First-principles data

## gallium-doped 4H-SiC (P6_3mc) containing 1.0×10²¹ cm⁻³ of substitutional Ga_C (2.08% of that sublattice), neutral dopant in a periodic supercell, hexagonal site with 4 Si neighbors, undoped r2SCAN lattice parameters, 3m site symmetry, without SOC
TASK on r2SCAN geometries results
remark: not checked against measurements; another form is close in energy, and other methods may prefer it; the valence band edge is ill-defined
theoretical mean energy of the majority-spin in-gap impurity band above the valence band maximum: 0.72 eV
theoretical lowest energy of the dopant-induced majority-spin band in the gap, referenced to the top of the valence band: 0.62 eV
theoretical top of the spin-up (majority) in-gap impurity band, referenced to the valence band top: 0.85 eV
electron occupancy of the in-gap impurity band in the majority-spin channel: 100 %
Ga contribution to the majority-spin impurity band in the band gap: 30 %
total projected weight on Ga's neighbors of the in-gap impurity states in the majority spin channel: 23 %

## the gas-phase dissociation MgBr(NH2) → MgBr + NH2
r2SCAN-D4//ωB97X-D3(BJ) results
remark: not checked against measurements
D_0: 3.29 eV

## the reaction Co(acac)3(g) + AlH3(N(CH3)3)(g) → CoAl(s) + 11/2 C2H4(g) + HCN(g) + 6 CO(g) + 5 H2(g), acac: acetylacetonate
RPBE//rev-vdW-DF2 results
remark: this method missed its lab check, putting depositions too far uphill
ZPE-uncorrected reaction energy (electronic energies only): 9.22 eV
reaction free energy at 200 °C with each gas at 1 bar: -3.63 eV
reaction free energy at 300 °C with each gas at 1 bar: -5.94 eV
reaction free energy at 400 °C with each gas at 1 bar: -8.25 eV

## aqueous cleavage of the Si-O bond of Si-OH at a corner of the cage Si4O6, whose other corners bear H (a cluster model of SiO2) by HF2⁻, 3 extra explicit H2O, [etchant] = 1 M, associative pathway
ωB97M-V/C-PCM//B3LYP-D4 results
remark: this method missed its lab check
Gibbs free energy of association of the separated reactants into the reactant complex at 25 °C: 14.6 kJ/mol
Gibbs energy of activation for TS1 measured from the separated reactants (Si-F formation and H transfer, 25 °C): 37.3 kJ/mol
G(first intermediate, adduct) − G(separated reactants) at 25 °C: 9.8 kJ/mol
G(TS2) − G(separated reactants) for the Si–O bond-forming and H-transfer step at 25 °C: 23.4 kJ/mol
ΔG(separated reactants → adduct Int2) at 25 °C: 9.9 kJ/mol
TS3 free energy vs. free reactants (H transfer with Si-O bond rupture, 25 °C): 23.6 kJ/mol

## adsorbed MoOBr on β-phase Mo2N(001) with a mixed Mo–N termination
detailed balance with unit sticking on rev-vdW-DF2 results
remark: this method missed its lab check on binding energies
log₁₀ of the desorption rate coefficient in s⁻¹ at 200 °C: -44.1
log₁₀ of the desorption rate coefficient in s⁻¹ at 300 °C: -33.1
log₁₀ of the desorption rate coefficient in s⁻¹ at 400 °C: -25.4

## pair of neutral Cl and K atoms in vacuum, lowest state identified, spin-unrestricted SCF
scalar-relativistic r2SCAN results
net number of unpaired spins at a separation of 0.45 Å: 2
net number of unpaired spins at a separation of 0.5 Å: 2
net number of unpaired spins at a separation of 0.6 Å: 2
net number of unpaired spins at a separation of 0.7 Å: 4
net number of unpaired spins at a separation of 0.8 Å: 2
net number of unpaired spins at a separation of 0.9 Å: 2

## Cu3Al (Pmmn, No. 59), freestanding (100) thin film (t = 0.21 nm), a < b, 1 atomic layer thick
PBEsol on rescaled r2SCAN geometries results
remark: this method missed its lab check on elements' work functions; may not be converged in k-points
work function Φ: 4.47 eV

## layer of H adatoms on the (110) surface of CoSi2 with mixed Co-Si termination, A = 1.21 nm²
r2SCAN+rVV10//rev-vdW-DF2 results
remark: not checked against measurements; the surface itself rearranges; at best metastable in rev-vdW-DF2
mean formation energy per adsorbate at 23.9 per nm², against H2(g): -0.10 eV